With DFT-HSE06, we obtain for the (100) surface of Ti3Sn (space group I4/mmm) (8.0 Å film) (remark: doubtful: it includes the strain energy of another functional's geometry) a surface energy σ of 1.77 J/m2.

Calculations on a neutral Pd antisite on the In site in In2Au4Pd (space group Cmmm) (vs. pure elements, 28 atoms/cell) with DFT-r2SCAN yield an energy of formation of 0.68 eV.

With DFT-HSE06, we obtain for the (100) facet of Ga2Nb2Ti (space group P4/mbm) (13.6 Å thick film) a density of states N(E) averaged over approximately E_F ± 0.2 eV of 0.632 states/eV per atom.

Calculations on SnRu2U2 (space group P4/mbm) with r²SCAN+SOC (remark: doubtful: it includes the strain energy of another functional's geometry) yield a ΔH_f of -0.38 eV atom⁻¹.

With HISS, we obtain for the (010) facet of Cu2Y2O5 (space group C2/m) (3.9 Å thick film) (remark: doubtful: this k-mesh is coarse for a metal) an ionization energy of 5.21 eV.

With DFT (LDA), we obtain for Ir5Hf3 (space group Pbam) a density of states N(E) averaged over approximately E_F ± 0.4 eV of 0.435 states/eV per atom.

Calculations on Al2Ga2AsSb3 (space group C2) with DFT-r2SCAN yield a calculated widest gap in the density of states around E_F of 1.002 eV and a calculated occupied-unoccupied gap of 1.002 eV.

With DFT-r2SCAN, we obtain for a neutral vacancy on the C sublattice (site 1 of 5) in Ti3WZrC5 (space group R3m) (40-site supercell) a mean outward displacement of first-shell atoms from the defect site of 0.090 Å and a displacement d_max of the most displaced host atom of 0.108 Å.

Calculations on TaMoN (space group Cm) with BEEF-vdW yield a density of states N(E) averaged over approximately E_F ± 0.4 eV of 0.584 states/eV per atom.

Calculations on Pb8Pd7 (space group P2/m) with DFT (LDA) (remark: doubtful: it includes the strain energy of another functional's geometry) yield a ΔH_f of -0.19 eV atom⁻¹.

With DFT-r2SCAN, we obtain for Cd substituting for Zn (site 3 of 3) in Ti2Zn5Sn (space group Pbam) (1 in 20) a density of states N(E) averaged over approximately E_F ± 0.4 eV of 0.407 states/eV per atom.

Calculations on the (10-10) facet of Al3ZnNb2 (space group P63/mmc) (4.4 Å thick film) with r²SCAN+SOC yield a work function Φ of 4.36 eV.

With DFT-r2SCAN, we obtain for Sr substituting for Ir in IrO2 (space group P42/mnm) (1 in 8) an energy of substitution of -1.46 eV.

With DFT-PBEsol, we obtain for a Na dopant on a Ca site (site 2 of 3) in Gd4Ca3O9 (space group R3) (1 of 6 replaced) a net spin magnetization integrated over the cell of 55 μ_B and a largest atomic spin magnetic moment of 6.848 μ_B.

Calculations on Ge substituting for Bi in Bi2SiO5 (space group Cmc21) (1 in 8) with DFT-r2SCAN yield a net spin magnetization integrated over the cell of 1 μ_B and a largest atomic spin magnetic moment of 0.182 μ_B.

With r²SCAN+D3(BJ)-ATM, we obtain for the (001) surface of TiV2Si6 (space group C222) (6.4 Å film) a net spin moment of 0.35 μB/atom.